Simulation summary

crystal, symmetry, system, expt., method, remark, result
SbAlSe3, P3m1, "Ti substituting for Sb, 14.3% Ti", -, PBE+D3(BJ), -, lattice constant a 3.915 Å; lattice constant c 9.661 Å; mean distance from the doped site to its 6 nearest neighbours 2.604 Å; change in volume per atom -1.619 %
Pb2Ag5O6, P-31m, "neutral lead-site vacancy, 26-atom cell", -, DFT (r2SCAN), doubtful, density of states within about 0.4 eV of the Fermi level 0.405 states/eV per atom
RuTiSr2O6, P4/mmm, "lanthanum atom occupying a strontium lattice site, 1 in 8", -, DFT-LDA, -, lattice constant a 5.484 Å; lattice constant c 3.814 Å; mean distance from the doped site to its 12 nearest neighbours 2.683 Å; change in volume per atom 0.267 %
Ga3P2As, Cm, "neutral gallium-site vacancy (site 4 of 6), 36-atom cell, from the pure elements", -, SCAN, doubtful: it includes the strain energy of another functional's geometry, defect formation energy 3.8 eV
CdSrSbF(1 0 0) surface, P4/nmm, 6.6 Å film, -, DFT (PBEsol), -, surface energy 0.6 J/m²
ZrSSe(1 1 0) surface, Imma, 8.0 Å film, -, RPBE, doubtful: it includes the strain energy of another functional's geometry, surface energy 0.4 J/m²
Ba6SiGeI4(0 1 0) surface, Fdd2, 7.1 Å film, -, DFT (PBE), -, electron affinity 2.1 eV
niobium monohydride, I4/mmm, "tantalum atom occupying a niobium lattice site, 1 in 16", -, MACE-MPA-0 (machine-learned potential), doubtful: it relaxed to a cell whose proportions differ from the given one's by over 8%, substitution energy 0.2 eV
boron nitride, -, "germanium atom occupying a boron lattice site in a sheet, 1 in 16", -, RPBE, doubtful, ionization potential 4.9 eV
TiTa2C3(10-10) surface, P-3m1, 5.4 Å film, -, DFT (PBEsol), -, work function 4.5 eV
Pd2SrAsP, I4mm, "neutral arsenic-on-phosphorus antisite, 25-atom cell, from the pure elements", -, DFT (PBEsol), -, defect formation energy 0.2 eV
anti-CdCl2-type cesium oxide(11-20) surface, -, 4.1 Å film, -, SevenNet-l3i5 (machine-learned potential), -, surface energy 0.2 J/m²
epsilon-SnAg3, -, -, -, DFT (PBE), -, density of states within about 0.2 eV of the Fermi level 0.260 states/eV per atom
MnFeCo2, Immm, "(010) surface, 8.1 Å film", -, DFT (PBE), -, net moment 2.4 μB per atom
6H-SiC, P63mc, -, "band gap = 3.02 eV (6H, 298 K)", PBE+D3, -, theoretical widest gap near the Fermi level 2.028 eV; theoretical gap between filled and empty levels 2.028 eV
CuI, P4/nmm, "sheet, 2 layers", CuI (F-43m): electron affinity = 3 eV, PBEsol+D3(BJ), -, electron affinity 2.9 eV